DFT results

| formula | space group | functional | result |
|---|---|---|---|
| CaWON2 | No. 4 | r²SCAN | density 7.33 g/cc; ΔE vs. competing phases -8 meV per atom; E_coh per atom 6.07 eV/atom |
| Pd3BiTe | No. 146 | r²SCAN with the coupling to phonons | r2SCAN Sommerfeld coefficient 8.62 mJ/(mol K²) |
| brannerite-type MgV2O6 | - | r²SCAN+U | electronic dielectric constant 4.68; lowest optical phonon frequency at Γ 159 cm⁻¹; max. Gamma-point phonon frequency (incl. LO/TO splitting) 1012 cm⁻¹; lowest polar phonon frequency 179 cm⁻¹; static birefringence Δn(0) 1.58 |
| Y4ZrN5 | No. 87 | r²SCAN+rVV10 | magnetic moment per atom 0.0 μ_B/atom |
| KTaSb2O6 | No. 25 | r²SCAN | density 5.63 g/cc; ΔE vs. competing phases 44 meV per atom; E_coh per atom 5.22 eV/atom |
| La4Si2O7S3 | No. 141 | an optimally tuned hybrid (PBE-based) | tuned short-range Fock exchange fraction α 33.1 %; position variance ⟨r²⟩ − ⟨r⟩² of the tuning Wannier function 2.37 Å² |
| Hf2TiO6 | No. 136 | r²SCAN | bulk modulus 229 GPa |
| Hf2PbC | No. 166 | r²SCAN | bulk modulus 130 GPa |